Calculated properties

According to optPBE-vdW, trigonal Hf3Se4Te2 (P3m1) has a DOS within ~0.2 eV of EF of 0.194 states/eV per atom.

At the r²SCAN level, cubic titanium(III) fluoride shows a DOS within ~0.2 eV of EF of 0.571 states/eV per atom, an average Fermi velocity of 2.509 10⁵ m/s, a spin polarization around the Fermi energy of 100 % and a largest atomic spin magnetic moment of 0.794 Bohr magnetons.

At the HSE06 level, LuMo5 (P4/mmm) shows a DOS within ~0.2 eV of EF of 0.622 states/eV per atom.

At the PBEsol level, tetragonal TaZnGa2 (P4/mmm) shows a DOS within ~0.2 eV of EF of 0.488 states/eV per atom, an average Fermi velocity of 6.358 10⁵ m/s, a G_VRH of 51.35 GPa, an aggregate Young's modulus Y (VRH) of 137.2 GPa, an elastic stiffness coefficient c11 of 172.8 GPa and an elastic stiffness coefficient c12 of 128.1 GPa.

According to HSE06, orthorhombic ordered Sn0.25Si0.25Ge0.5 (Fmm2) (+4.5% isotropic strain within the (010) plane) has a DOS within ~0.2 eV of EF of 0.045 states/eV per atom.

At the LDA level, tetragonal NbGa3 (I4/mmm) shows a DOS within ~0.2 eV of EF of 0.165 states/eV per atom and an average Fermi velocity of 3.418 10⁵ m/s.

At the PBEsol level, orthorhombic AuBiOSe (Cmme) (in the AuBiOS lattice) shows a DOS within ~0.2 eV of EF of 0.047 states/eV per atom.

At the WC level, orthorhombic RhPt2Zn (Cmmm) (-4.5% isotropic strain within the (001) plane) (remark: doubtful) shows a DOS within ~0.2 eV of EF of 0.788 states/eV per atom.

According to r²SCAN+SOC, tetrataenite (NiFe) (+1.2% shear, axes [001] and [100]) has a DOS within ~0.2 eV of EF of 0.637 states/eV per atom, a largest atomic spin magnetic moment of 2.925 Bohr magnetons and a magnitude of the largest atomic orbital magnetic moment of 0.043 Bohr magnetons. In experiments on unstrained Fe0.5Ni0.5 (alloy, Fm-3m), the ordered moment is 2.6 μB (for Fe, neutron diffraction and magnetometry).

At the r²SCAN level, tetragonal W2IrCo (P4/mmm) shows a DOS within ~0.2 eV of EF of 0.529 states/eV per atom, an average Fermi velocity of 5.579 10⁵ m/s, a direction-averaged Drude plasma frequency of 6.323 eV, an in-plane Drude plasma frequency of 6.835 eV, a Drude plasma energy ħω_p along the c axis of 5.148 eV and a ρ0λ averaged over transport directions of 8.552 10⁻¹⁶ Ω m².

According to rev-vdW-DF2, Lu2RuNi3 (R-3m) (-1.2% biaxial strain in the (10-10) plane) has a DOS within ~0.2 eV of EF of 0.936 states/eV per atom.

At the r²SCAN level, MgZrIrCu (F-43m) shows a DOS within ~0.2 eV of EF of 0.605 states/eV per atom and an average Fermi velocity of 4.472 10⁵ m/s.

According to HSE06, tetragonal CaAg5In (I-4m2) has a DOS within ~0.2 eV of EF of 0.313 states/eV per atom.

According to HLE17, HfTiNbGa (P4mm) has a DOS within ~0.2 eV of EF of 1.100 states/eV per atom and an average Fermi velocity of 3.129 10⁵ m/s.

At the PBEsol level, tetragonal ordered NiAl0.5Ga0.5 (P4/mmm) (in the Pd2AlGa lattice) shows a DOS within ~0.2 eV of EF of 0.514 states/eV per atom, an average Fermi velocity of 6.009 10⁵ m/s and a largest atomic spin magnetic moment of 0.000 Bohr magnetons.

According to PBEsol, tetragonal ScZr2Si (I-4m2) has a DOS within ~0.2 eV of EF of 0.935 states/eV per atom, an average Fermi velocity of 2.880 10⁵ m/s, a G_VRH of 39.14 GPa, an aggregate Young's modulus Y (VRH) of 104.1 GPa, an elastic stiffness coefficient c11 of 137.2 GPa and an elastic stiffness coefficient c12 of 119.7 GPa.

At the vdW-DF2 level, tetragonal TaPt8 (I4/mmm) (+0.8% strain applied along the [100] axis) shows a DOS within ~0.2 eV of EF of 1.016 states/eV per atom, a ΔE vs. the undeformed cell of 0.400 meV per atom and a tension-positive uniaxial stress of 0.993 GPa.

At the HSE06 level, tetragonal Zr2PdH2 (I4/mmm) shows a DOS within ~0.2 eV of EF of 0.670 states/eV per atom.

At the LDA level, tetragonal InGa4P2Bi3 (I-4m2) shows a DOS within ~0.2 eV of EF of 0.087 states/eV per atom.

At the AM05 level, tetragonal dimanganese boride (I4/mcm) shows a DOS within ~0.2 eV of EF of 0.795 states/eV per atom.

At the HISS level, Hf3ZrN2 (Amm2) (on the lattice of ZrTi3N2) shows a DOS within ~0.2 eV of EF of 0.289 states/eV per atom.

At the optB86b-vdW level, monoclinic In3SbS3 (Cm) shows a DOS within ~0.2 eV of EF of 0.045 states/eV per atom.

According to r²SCAN+SOC, orthorhombic ErCoAg (Imma) (remark: doubtful: the average over energy may be far from the value at the Fermi level itself, and can even change the other way) has a DOS within ~0.2 eV of EF of 1.374 states/eV per atom.

At the LDA (VWN) level, L12 AlCu3 (under 3 GPa) shows a DOS within ~0.2 eV of EF of 0.295 states/eV per atom and an average Fermi velocity of 10.85 10⁵ m/s.